- gaseous TiCpMe3: PBE0-D3(BJ) dipole moment 1.08 D, HOMO energy -7.24 eV, calculated HOMO-LUMO gap 5.95 eV, zero-point energy 493.4 kJ/mol, standard entropy at 298 K 468 J/(mol K), harmonic wavenumber of the strongest infrared band 832 cm-1
- an isolated pair of neutral H and Co atoms, lowest electronic state found, positive if the Co end is positive: scalar-relativistic r2SCAN dipole moment (0.25 Å apart) 0.45 D, dipole moment (0.3 Å apart) 0.53 D, dipole moment (0.35 Å apart) 0.62 D, dipole moment (0.4 Å apart) 0.87 D, dipole moment (0.45 Å apart) 0.95 D, dipole moment (0.5 Å apart) 1.02 D
- gaseous SiI3N(C(CH3)(NCH(CH3)2))(CH(CH3)2): PBE0-D3(BJ) dipole moment 7.47 D, HOMO energy -6.51 eV, calculated HOMO-LUMO gap 5.00 eV, zero-point energy 655.7 kJ/mol, standard entropy at 298 K 620 J/(mol K)
- gaseous Ni(CO)3(NMe3), name: tricarbonyl(trimethylamine)nickel: ωB97M-V without VV10//ωB97X-D3(BJ) dipole moment 4.22 D
- gaseous Os(PF3)4: PBE0-D3(BJ) dipole moment 1.18 D, HOMO energy -7.13 eV, calculated HOMO-LUMO gap 3.61 eV, zero-point energy 114.7 kJ/mol, standard entropy at 298 K 615 J/(mol K), harmonic wavenumber of the strongest infrared band 913 cm-1
- gaseous Ta(OEt)2, name: diethoxotantalum: ωB97M-V without VV10//ωB97X-D3(BJ) (remark: a ground state's spin is unsure) dipole moment 0.73 D
- gaseous InH2(NH3), name: amminedihydridoindium: ωB97M-V without VV10//ωB97X-D3(BJ) dipole moment 4.56 D
- gaseous BiI2, name: bismuth diiodide: ωB97M-V without VV10//ωB97X-D3(BJ) dipole moment 2.63 D
- an isolated pair of neutral N and Br atoms, lowest electronic state found, positive if the Br end is positive: scalar-relativistic r2SCAN dipole moment (0.9 Å apart) 0.39 D, dipole moment (1 Å apart) 0.98 D, dipole moment (1.1 Å apart) 1.49 D, dipole moment (1.2 Å apart) 1.86 D, dipole moment (1.3 Å apart) 2.07 D, dipole moment (1.4 Å apart) 2.11 D
- gaseous Ti(NMe2)4(CO): PBE0-D3(BJ) dipole moment 0.46 D, HOMO energy -5.82 eV, calculated HOMO-LUMO gap 5.33 eV, zero-point energy 873.1 kJ/mol, standard entropy at 298 K 677 J/(mol K), harmonic wavenumber of the strongest infrared band 2965 cm-1
- Ar + Zr system (two neutral atoms in free space), lowest-energy state found, μ > 0 for Zr(δ+) polarity: scalar-relativistic r2SCAN dipole moment (1.2 Å apart) -0.54 D, dipole moment (1.3 Å apart) 0.11 D, dipole moment (1.4 Å apart) 0.29 D, dipole moment (1.5 Å apart) 0.21 D, dipole moment (1.6 Å apart) -0.68 D, dipole moment (1.8 Å apart) -1.32 D
- gaseous Rh(C5Me5)(cod), from the crystal with space group P21/c, 4 formula units per primitive cell, hypothetical packing copied from the Co analogue: rev-vdW-DF2 dipole moment 1.54 D, lowest harmonic wavenumber 11 cm-1, mean Rh-C bond length 2.192 Å
- gaseous ScCp2(NHtBu): PBE0-D3(BJ) dipole moment 0.39 D, HOMO energy -6.02 eV, calculated HOMO-LUMO gap 4.85 eV, zero-point energy 804.8 kJ/mol, standard entropy at 298 K 539 J/(mol K), harmonic wavenumber of the strongest infrared band 803 cm-1
- gaseous Ta(SiBrCl2)Br4: ωB97X-D3(BJ) dipole moment 0.31 D
- an isolated pair of neutral Mn and Ba atoms, lowest electronic state found, positive if the Ba end is positive: scalar-relativistic r2SCAN dipole moment (0.7 Å apart) 0.83 D, dipole moment (0.8 Å apart) 1.97 D, dipole moment (0.9 Å apart) 2.15 D, dipole moment (1 Å apart) 1.64 D, dipole moment (1.1 Å apart) 0.88 D, dipole moment (1.2 Å apart) 0.18 D
- gaseous CuCl: PBE0-D3(BJ) dipole moment 4.89 D, HOMO energy -7.52 eV, calculated HOMO-LUMO gap 4.52 eV, zero-point energy 2.5 kJ/mol, standard entropy at 298 K 237 J/(mol K), harmonic wavenumber of the strongest infrared band 414 cm-1
- gaseous RhH2Cl(CO): ωB97X-D3(BJ) dipole moment 3.48 D
- gaseous Ru(CO)4(NMe3): PBE0-D3(BJ) dipole moment 5.33 D, HOMO energy -6.20 eV, calculated HOMO-LUMO gap 4.64 eV, zero-point energy 412.5 kJ/mol, standard entropy at 298 K 508 J/(mol K), harmonic wavenumber of the strongest infrared band 2044 cm-1
- gaseous In(NCO)3: PBE0-D3(BJ) dipole moment 0.01 D, HOMO energy -9.02 eV, calculated HOMO-LUMO gap 6.46 eV, zero-point energy 103.7 kJ/mol, standard entropy at 298 K 448 J/(mol K), harmonic wavenumber of the strongest infrared band 2323 cm-1
- He + Hg system (two neutral atoms in free space), lowest-energy state found, μ > 0 for Hg(δ+) polarity: scalar-relativistic r2SCAN dipole moment (0.8 Å apart) -2.74 D, dipole moment (0.9 Å apart) -3.52 D, dipole moment (1 Å apart) -4.03 D, dipole moment (1.1 Å apart) -4.15 D, dipole moment (1.2 Å apart) -3.95 D, dipole moment (1.3 Å apart) -3.61 D
- S + Mn system (two neutral atoms in free space), lowest-energy state found, μ > 0 for Mn(δ+) polarity: scalar-relativistic r2SCAN dipole moment (0.2 Å apart) -4.48 D, dipole moment (0.25 Å apart) -3.11 D, dipole moment (0.3 Å apart) -3.23 D, dipole moment (0.35 Å apart) -3.11 D, dipole moment (0.4 Å apart) 0.07 D, dipole moment (0.45 Å apart) 0.07 D
- gaseous ZnMe(NEtMe), name: (ethylmethylamido)(methyl)zinc: ωB97M-V without VV10//ωB97X-D3(BJ) dipole moment 0.24 D
- Si + Zr system (two neutral atoms in free space), lowest-energy state found, μ > 0 for Zr(δ+) polarity: scalar-relativistic r2SCAN dipole moment (1.1 Å apart) 2.80 D, dipole moment (1.2 Å apart) 2.35 D, dipole moment (1.3 Å apart) 2.76 D, dipole moment (1.4 Å apart) 3.00 D, dipole moment (1.5 Å apart) 3.15 D, dipole moment (1.6 Å apart) 1.20 D
- gaseous GeCl3NHNH2: ωB97X-D3(BJ) dipole moment 1.15 D